Q: What does PBEsol give for a (010)-oriented Ba$_2$Bi$_3$ surface (Immm) (11.7 Å thick)?
A: The electron work function is 3.70 eV.

Q: What does LDA give for the (010) surface of Pd3P (Pnma) (3.7 Å film)?
A: The electron work function is 4.72 eV.

Q: What does LDA give for a (10$\bar{1}$0)-oriented MoN$_2$Ta surface (P$\bar{3}$m1) (4.9 Å thick)?
A: The electron work function is 4.93 eV.

Q: What does PBE give for a (11$\bar{2}$0)-oriented CHfNNb surface (R3m) (4.8 Å thick)?
A: The electron work function is 3.69 eV.

Q: What does LDA give for a (10$\bar{1}$0)-oriented Mg$_2$O$_3$Zn surface (P$\bar{3}$m1) (7.7 Å thick)?
A: The electron work function is 4.27 eV.

Task: estimate the revTPSS result for S replacing Br in a sheet of BiBrInP (+2% in-plane biaxial strain, 11.1% S doping) (remark: doubtful).
Answer: electron work function 5.27 eV

Task: estimate the vdW-DF-cx result for the (100) surface of TiNiSi2 (Pmn21) (5.7 Å film).
Answer: electron work function 4.35 eV

Task: estimate the PBE result for a (110)-oriented GeSiW surface (I4mm) (11.6 Å thick).
Answer: electron work function 4.35 eV

Q: What does r2SCAN+rVV10 give for a (11$\bar{2}$0)-oriented BaSn$_5$ surface (P6/mmm) (10.7 Å thick)?
A: The electron work function is 3.91 eV.

Task: estimate the PBE result for a (11$\bar{2}$0)-oriented Al$_3$Ir surface (P6$_3$/mmc) (10.7 Å thick).
Answer: electron work function 4.51 eV

Q: What does LDA give for a (10$\bar{1}$0)-oriented C$_2$TiV surface (R$\bar{3}$m) (4.3 Å thick)?
A: The electron work function is 4.28 eV.

Q: What does r²SCAN give for a (100) film of Ni$_5$Pd (roughly 8 Å in thickness, corresponding to a {110} face of the cubic parent)?
A: The electron work function is 4.25 eV.